Calculated properties

We ran r²SCAN+U+rVV10, by a search for non-collinear orders on Fe3(PO4)(OH)6·3H2O in R3m and found that its total magnetization from a noncollinear calculation is 0.00 μB per formula unit.
We ran r²SCAN+U on the (110) CrTcOF5 surface in P2/c and found that its work function Φ is 6.35 eV.
We ran HSE06 on Fe2GeO5 in I41/amd and found that its average altermagnetic spin splitting (HSE06) is 0.107 eV.
We ran r2SCAN on Sc2Ag3Ge3 in Amm2 and found that its ρ is 6.45 g/cm³, its formation energy with respect to competing phases is 219 meV per atom, its cohesion energy is 3.77 eV per atom and its electronic DOS g(EF) is 0.48 per eV per atom.
When NbWCo2 in P-3 is calculated with r2SCAN, the ΔHf is -0.01 eV per atom.
We ran HSE06 on K4Ag4BrF15 in Cm and found that its calculated energy band gap is 2.33 eV.
We ran r2SCAN on Ti4Ru3Cu3 in P4/mmm and found that its magnetization M is 0.00 μB per atom.
When DyCoGe in Pnma is calculated with r2SCAN (remark: 4f moments left out), the site magnetic moment (max.) is 1.32 μ_B, the μ0M is 0.00 T, the magnitude of the spin polarisation of the Fermi-level density of states is 0.00 % and the lowest energy among non-FM spin configurations, referenced to FM is -68 meV per magnetic atom.
When ordered CaFeAs1.5P0.5 in Pm is calculated with r2SCAN, the mean atomic volume is 19.6 Å³/atom.
We ran HSE06 on CaBe(CO3)2 in Pc and found that its calculated energy band gap is 7.31 eV.
We ran r2SCAN on SrSO4 in Pbcn and found that its magnetization M is 0.00 μB per atom.
When Cr2W2O9 in C2/c is calculated with r2SCAN, the ρ is 7.23 g/cm³, the formation energy with respect to competing phases is 68 meV per atom and the cohesion energy is 6.03 eV per atom.